DFT results

Formula; Symmetry; Case; Method; Result
YLuSbTe; C2/m; -; GAM; "density of states within about 0.4 eV of the Fermi level 0.405 states/eV per atom; energy of mixing from Y2SbTe and Lu2SbTe in the R-3m structure -1.476 meV/atom"
ZrPtZnIn; Imm2; -; BEEF-vdW; density of states within about 0.4 eV of the Fermi level 0.378 states/eV per atom
LuMg5Pd3Zn3; Imm2; -; SOGGA; density of states within about 0.4 eV of the Fermi level 0.374 states/eV per atom
LuSnO2; C2/m; -; DFT-PBEsol; "density of states within about 0.4 eV of the Fermi level 0.133 states/eV per atom; highest zone-centre vibration of the computed cell 557.6 cm⁻¹"
Ag3Cu2; C2/m; -; rev-vdW-DF2; density of states within about 0.4 eV of the Fermi level 0.279 states/eV per atom
SrTaP2O8; C2/m; +2% isotropic strain within the (001) plane; MN15-L; density of states within about 0.4 eV of the Fermi level 0.256 states/eV per atom
Ti4C; Pm-3m; -; HISS; "density of states within about 0.4 eV of the Fermi level 1.028 states/eV per atom; highest zone-centre vibration of the computed cell 631.8 cm⁻¹"
MgMn4Sn; F-43m; -; DFT-PBEsol; density of states within about 0.4 eV of the Fermi level 1.361 states/eV per atom